Bi2In2Sr2As (C2/m), point defect Va_{As}^0, relative to the pure elements, supercell of 28 atoms
functional: PBEsol
energy of formation: 1.52 eV

Cu6La2Sr, (10-10)-oriented slab, film thickness ca. 13 Å, Miller–Bravais indices {11-20} in the hexagonal parent, Ni substitution at the outermost Cu positions
functional: HISS
E_vac − EF: 3.14 eV

Cu4Hf3Si2 (P-62m), point defect Co_{Cu} (12-fold site), 1-in-12 replacement
functional: PBEsol
average DOS within approximately ±0.4 eV of the Fermi level: 0.384 states/eV per atom

SnHf4Ge (P4/mcc), point defect H_{i}^0, calculated in a cell of 24 atoms
functional: HSEsol
average DOS within approximately ±0.4 eV of the Fermi level: 0.298 states/eV per atom